Simulation summary

Mg_Co substitutional defect at the Σ11 (113) symmetric [1-10]-tilt grain boundary in fluorite CoSi2, A = 0.94 nm² per solute
functional: DFT (PBEsol)
remark: not checked against measurements
segregation energy from its most stable form, off the lattice sites beside an empty Co site, in bulk CoSi2 (negative if bound) (most stable site): -2.34 eV

RuTi (space group Pm-3m, No. 221), iron diffusing by the vacancy mechanism, Ru-site substitutional–vacancy pair, vacancy also on the Ru site
functional: r2SCAN meta-GGA
remark: not checked against measurements; an upper bound; activation energies built on it missed their lab check
migration barrier in all three dimensions: 4.26 eV
energy of the highest solute–vacancy exchange transition state above the lowest-energy solute–vacancy pair: 3.21 eV